At the r2SCAN + one-dimensional multiphonon theory with HSE06 coupling level, Al on C's site in 4H-SiC (P63mc) (on the quasi-cubic site of C, net spin 1 μB at charge +2 and 2 μB at charge +1, in a metastable form at charge +1) (remark: the same atoms are lower as another defect; a lower electronic state was found; the spin is unsure; the carrier changes its orbital on the way; from an extrapolated curve; other routes probably dominate; such values missed their lab check badly, and real capture can be far faster) shows a direct multiphonon capture cross-section at 300 K (hole capture at charge +1) of 1.4e-18 cm².